Simulation summary

formula; space group; functional; remark; E_form [eV/atom]
Cs2Ca2PAs; P4mm; GAM; doubtful: it includes the strain energy of another functional's geometry; -0.5
AgAuS₂; P2₁/c, #14; SG4; doubtful: it includes the strain energy of another functional's geometry; 0.0
GdScGe; I4/mmm; MACE-MPA-0 (machine-learned potential); -; -0.8
Sc2HfGa; P4/mmm; r2SCAN; -; -0.3
V2MoRu3; P4/mmm; MACE-MPA-0 (machine-learned potential); -; -0.1
MgV2Ir3; P4/mmm; r2SCAN+SOC; doubtful: it includes the strain energy of another functional's geometry; -0.5
Pt5Cu; P4/mmm; HSE06; doubtful: it includes the strain energy of another functional's geometry; -0.1
Ti₂ZnO; Cmcm, #63; PBEsol; -; -1.4